{"compound": "a shorted capacitor of polar (Pca21) ZrO2 (001) between Ti-ended TiN(111) electrodes", "system": "8 cation planes thick, rock-salt TiN strained to fit the film, abrupt single-domain model, polarization counted from cubic fluorite, with 1/2 O added for each outermost cation at its top interface, polarized toward the top interface", "method": "spin-polarized r2SCAN+rVV10 on geometries relaxed without spin", "remark": "the same calculation in HSE06 missed its lab check", "electron barrier height for polarization directed away from the interface [eV]": 0.87, "Schottky barrier for electrons ΦBn (P toward the contact) [eV]": 0.37, "depth of the valence-band maximum below the electrode Fermi level (P away from the interface) [eV]": 3.54, "hole Schottky barrier height with polarization pointing toward the interface [eV]": 4.04}
{"compound": "TiN/Al0.67Sc0.33N/TiN stack in short circuit ((0001)-oriented wurtzite film, Ti-terminated (111) electrodes)", "system": "8 cation planes thick, ordered alloy with zigzag chains of the rarer cation, rock-salt TiN strained to fit the film, abrupt single-domain model, with Sc in place of all the outermost cations at its top interface, polarized away from the top interface", "method": "RPBE on r2SCAN+rVV10 geometries", "remark": "the same calculation in HSE06 missed its lab check; the electrode is strained by up to 5.6%; carriers spilled into the film in r2SCAN+rVV10, so barriers and fields reflect a pinned band edge, not the interface", "electron barrier height for polarization directed away from the interface [eV]": -0.55, "Schottky barrier for electrons ΦBn (P toward the contact) [eV]": 1.73, "depth of the valence-band maximum below the electrode Fermi level (P away from the interface) [eV]": 3.76, "hole Schottky barrier height with polarization pointing toward the interface [eV]": 1.48}